First-principles data

Formula & Symmetry & System & Method & Remark & Result \\
\hline
the reaction Mo(CH2CHCH2)Cp(CO)* → MoCp(CO)* + CH2CHCH2* on Mo(110) & - & - & r2SCAN+rVV10//rev-vdW-DF2 & this method puts whole depositions too far uphill; close to its periodic image, so may depend on the cell's size & reaction energy (each species adsorbed separately) -0.64 eV \\
a-InGaZnO$_{4}$ & - & Ga atom (bonded to 4 O; 3.34 Å from the defect) at an O vacancy holding two H (charge 0; as two H on metals; the missing O was bonded to 1 Ga and 2 Zn; nearest metals Zn at 1.5 Å, Zn at 2.7 Å, Zn at 2.8 Å, Zn at 3.5 Å and Ga at 3.5 Å) & LAK on r2SCAN geometries & such values missed their lab check; a learned potential made the glass; the structure isn't a minimum in HSE06; includes a lasting rearrangement of the glass & quadrupole coupling C_Q of ⁷¹Ga 6.2 MHz \\
surface reaction CCN* → C2* + N* on the Si-terminated MnP-type RhSi(011) surface (axes b < a < c) & - & - & rev-vdW-DF2 & - & C-N distance in the transition state (breaking bond) 2.05 Å; magnitude of the transition state's imaginary frequency (rigid slab) 327 cm-1; net Bader charge on the adsorbate in the transition state -2.18 e; zero-point correction to the forward barrier -0.06 eV \\
Si & - & Se–O defect pair (Se$_\text{Si}$–O$_\text{i}$), spin magnetic moments of 0 and 1 μB in charge states +2 and +1, respectively & DD-r2SCAN & such values missed their lab check & emission width at 0 K (electron capture at charge +2) 0.08 eV; emission width at 0 K (hole capture at charge +1) 0.09 eV \\
Al$_{2}$O$_{3}$ & - & lattice Al atom given an initial recoil energy, corundum structure, PKA coordinated by 6 O, 190-atom supercell, T = 0 K, recoil direction about 3° from [0001] and 46° from the direction to a bonded neighbor, impact parameter 0.1 Å with the Al atom 2.6 Å ahead, single trajectory at a PKA energy of 27.1 eV & r2SCAN molecular dynamics & - & time of the highest potential energy 11.4 fs; distance of the struck atom from its site (at the highest potential energy) 1.25 Å; closest Al-Al approach in the cell 1.57 Å; closest Al-O approach in the cell 1.50 Å; closest O-O approach in the cell 2.25 Å \\
wurtzite Al$_{0.67}$Sc$_{0.33}$N(0001) thin-film capacitor with its top and bottom Pt(001) electrodes shorted together & - & 8 cation planes thick, ordered alloy with zigzag chains of the rarer cation, fcc Pt strained to fit the film, abrupt single-domain model, at the interface that the polarization points away from & r2SCAN+rVV10 & not checked against measurements; the electrode is strained by up to 5.8% & distance from the film's outermost cations to the electrode's first plane 2.47 Å; buckling of the electrode's first plane 0.57 Å; Bader charge of the nearer half of the electrode 0.50 e/nm²; mean Bader charge of the film's outermost N -1.81 e; greatest height of the film's N beyond its outermost cations 0.63 Å \\
free pair of neutral neon and tellurium atoms & - & lowest-lying state found, taken as positive with the positive pole at Te & scalar-relativistic r2SCAN & - & dipole moment (1.8 Å apart) -2.27 D; dipole moment (2 Å apart) -1.68 D; dipole moment (2.2 Å apart) -1.36 D; dipole moment (2.4 Å apart) -0.93 D; dipole moment (2.6 Å apart) -0.61 D; dipole moment (2.8 Å apart) -0.39 D \\
alpha-quartz SiO$_{2}$ & P3$_{2}$21 & B–N defect pair (B$_\text{Si}$–N$_\text{O}$), charge +1, spin 1/2, about C1 symmetry, nucleus: O with 1 B at 1.33 Å and 1 Si at 1.64 Å, 2.44 Å from the atom with the most spin & HSE06 & - & net p spin on the atom (in its PAW sphere) 0.019 electrons \\